Computed values

When Sn_Ga (site 2 of 3) in ordered In0.25Ga0.75Sb [#6] (1 in 12) is calculated with PBEsol, the calculated E_LUMO − E_HOMO is 0.000 eV.

We ran HSE06 on In_As in CdAs2 [#98] (1 in 16) (remark: doubtful: it includes the strain energy of another functional's geometry) and found that its substitutional energy is 1.91 eV.

We ran PBEsol on the Mn3Co7(101) surface [#123] (9.6 Å film) (remark: not the ground state; doubtful) and found that its net spin moment is 0.87 Bohr magnetons per atom.

We ran r2SCAN+rVV10 on neutral V_Pt in Co2PtTe4 [#227] (28-atom cell, from the pure elements) and found that its defect formation energy is 0.57 eV.

When an atomically thin sheet of ordered Hf0.4Zr0.6S1.4Se0.6 [#8] (2 layers) is calculated with r2SCAN+D3(BJ), the electron affinity χ is 5.19 eV.

When an atomically thin sheet of MgPSe3 [#148] (1 layer) is calculated with r2SCAN+rVV10, the CBM effective mass is 0.43 m_0.

We ran PBEsol on the (10-10) surface of V2GaC [P63/mmc] (5.0 Å film) and found that its workfunction is 4.45 eV.

We ran HSE06 on GaAl4B3P8 [#8] and found that its calculated largest energy gap near the Fermi level is 1.494 eV and its calculated E_LUMO − E_HOMO is 1.494 eV.